| Compound | Functional | Work of separation [J/m²] | Shortest distance across [Å] | Interface dipole [eV] |
|---|---|---|---|---|
| Cm ScAl3N4(010) [wurtzite (11-20)] on R-3 MgTiO3(01-12) | r2SCAN+rVV10 | 3.01 | 1.79 | -0.153 |
| scheelite-type HfGeO₄ (001) grown on cubic CaO (100) | r2SCAN+rVV10 | 0.972 | 2.38 | 0.703 |